DFT results

| crystal | symmetry | system | theory | remark | result |
|---|---|---|---|---|---|
| La2AlLuO6 | Pm | +2% uniaxial strain along [001], other dimensions held | WC | doubtful | mh* (harmonic average over directions) 2.961 m_0 |
| hexagonal BaGe3O4 | No. 190 | +1.6% biaxial strain in the (10-10) plane | GW (G0W0@HSE06) | - | theoretical minimum direct band gap 3.794 eV |
| orthorhombic Ru3CuPtNi7 | No. 47 | - | DFT (PBEsol) | - | Debye characteristic temperature from elastic data 437.2 K |
| orthorhombic PbAu2SiS4 | No. 23 | - | DFT (r2SCAN) | - | theoretical band-gap energy 1.58 eV |
| tetragonal W3MoO12 | No. 107 | - | LAK | doubtful | 589 nm extinction coefficient 0.460 |
| cubic LiZrRhGe | No. 216 | - | DFT (r2SCAN) | - | mh* (harmonic average over directions) 0.890 m_0; Hill-averaged shear modulus GH 68.52 GPa; modulus of elasticity (Hill average) 177.7 GPa; elastic stiffness coefficient c11 200.4 GPa; elastic stiffness coefficient c12 118.8 GPa |
| tetragonal Co3Pt5 | No. 123 | - | DFT (PBEsol) | - | DOS near EF (about ±0.2 eV) 0.993 states/eV per atom; spin polarization near the Fermi level -52.85 %; maximum local spin moment 1.942 Bohr magnetons; local orbital moment on the most magnetic species 0.062 Bohr magnetons; Hill-averaged shear modulus GH 118.3 GPa; modulus of elasticity (Hill average) 308.3 GPa |
| ZrOsCoGa | F-43m | on the lattice of ZrFeCoGa | DFT-LDA | - | theoretical band-gap energy 0.00 eV |
| Ge2Bi2Se5 | - | 2D sheet, +0.5% biaxial strain in its plane | DFT-LDA | - | valence band maximum below the vacuum level 5.64 eV |
| orthorhombic La2NiCuSi4 | No. 38 | - | MS-B86bl | - | theoretical band-gap energy 0.00 eV |
| NiAs-type IrSn | - | at 6 GPa | sX-LDA | - | DOS near EF (about ±0.2 eV) 0.288 states/eV per atom; ⟨vF⟩ 9.970 10⁵ m/s |
| tetragonal CsMgP | No. 129 | - | hybrid DFT (HSE06) | - | elastic stiffness coefficient c33 14.82 GPa; elastic stiffness coefficient c44 12.51 GPa; Poisson's ratio νH in the Hill approximation 0.159; longitudinal sound velocity vl (polycrystalline) 3.361 km/s; polycrystalline shear wave velocity 2.139 km/s; Debye characteristic temperature from elastic data 226.5 K |